Simulation summary

When a sheet of ordered Sn₀.₅Ge₀.₅Bi₂Te₄ [C2/m, no. 12] (thickness 1 layer) is calculated with rev-vdW-DF2, the electron affinity is 4.5 eV.
We ran DFT (PBE) on the (010) facet of ordered Mg₀.₂₅Zn₀.₇₅O [Amm2, no. 38] (7.9 Å thick layer) and found that its electron affinity is 5.8 eV.
We ran r2SCAN meta-GGA on the (11-20) facet of SnGe₂ [P3m1, no. 156] (H-passivated thin film, t = 8.5 Å) and found that its electron affinity is 3.6 eV.
We ran AM05 on a sheet of GeSb₂Se₄ [R3m, no. 160] (thickness 1 layer) (remark: doubtful) and found that its electron affinity is 4.7 eV.